Ba4Bi2S [C2/m] / r2SCAN+rVV10 shifted to the HSE06 gap / refractive index at 589 nm (along b): 3.00 / refractive index at 589 nm (at 51° from c): 3.43 / refractive index at 589 nm (at 26° from a): 3.54
Mg5In3 [Fmmm] / DFT (r2SCAN) / permittivity at 633 nm (ε1): -35 / permittivity at 633 nm (ε2): 26
Ba2PtSn3 [Fmmm] / DFT (r2SCAN) / nearest neighbours (Pt–Sn): 2.61 Å / nearest neighbours (Ba–Sn): 3.68 Å
TiRh4Ga3 [P4/mmm] / DFT (r2SCAN) / shear modulus: 65.9 GPa / Young's modulus: 179 GPa / Poisson ratio: 0.36 / density: 10.1 g/cm³ / hydrostatic bulk modulus: 214 GPa / universal anisotropy index: 2.1
ScOsH5 [Cmcm] / r2SCAN shifted to the HSE06 gap / calculated onset above band gap: 0.14 eV / onset of direct absorption at 10 per μm: 2.39 eV / direct absorption at 589 nm: 0.00 per μm / efficiency of an ideal solar cell 0.5 μm thick by direct absorption: 15.1 %
Cu2ZnO3 [Pmmn] / r2SCAN+U / energy of formation: -1.06 eV/atom
SnSb3Te6 [Cm] / r2SCAN+rVV10 / nearest neighbours (Sb–Te): 2.95 Å / nearest neighbours (Sn–Te): 2.98 Å
Li2DyErS4 [P2/m] / DFT (r2SCAN) (remark: 4f levels left out) / calculated band gap: 2.36 eV